DFT results

r2SCAN meta-GGA run on trigonal Lu2Ge2O5 in P-3m1, on the lattice of Sc2Ge2O5 (remark: doubtful) finished: conduction-band effective mass = 0.59 m_0
r2SCAN meta-GGA run on orthorhombic Ca2Ga2O5 in Ima2, -1% biaxial strain in the (001) plane finished: conduction-band effective mass = 0.34 m_0
HSE06 hybrid DFT run on cubic Sr3NiO4 in Pm-3m (remark: not the ground state; doubtful) finished: conduction-band effective mass = 0.63 m_0
r2SCAN+D3(BJ) run on orthorhombic CS2 in Cmce, at 4 GPa finished: conduction-band effective mass = 0.90 m_0
HSE06 hybrid DFT run on monoclinic InGaAl2BAs5 in Cm finished: conduction-band effective mass = 0.33 m_0
HSE06 hybrid DFT run on monoclinic Ta2O5 in C2/m finished: conduction-band effective mass = 0.72 m_0
HSE06+D3(BJ) run on rhombohedral Na2PdCl6 in R-3 finished: conduction-band effective mass = 1.42 m_0
LDA (VWN) run on Ba2CdH6 in I4/mmm finished: conduction-band effective mass = 0.45 m_0
rSCAN run on orthorhombic SrMgLa2O5 in Immm finished: conduction-band effective mass = 1.06 m_0
DFT-LDA run on SnBr2I2 in C2/c, at 0.5 GPa finished: conduction-band effective mass = 0.75 m_0
r2SCAN meta-GGA run on trigonal KMgBiCl6 in P312, at 3 GPa finished: conduction-band effective mass = 1.23 m_0
rev-vdW-DF2 run on trigonal Zn2In2S2Se3 in P-3m1 (remark: doubtful: the gap is so narrow that the bands may be inverted) finished: conduction-band effective mass = 0.08 m_0
WC run on monoclinic CsCdAlP2 in C2/m finished: conduction-band effective mass = 0.19 m_0
HSE06+D3(BJ) run on rhombohedral C12H12CrO6 in R3, at 0.5 GPa (remark: doubtful: the result may have an error that comes from the set-up or the analysis) finished: conduction-band effective mass = 4.11 m_0
DFT-LDA run on tetragonal BaAgPO4 in P-42c finished: conduction-band effective mass = 0.52 m_0
HSE06 hybrid DFT run on monoclinic Na2ScSbS4 in P2/m finished: conduction-band effective mass = 0.81 m_0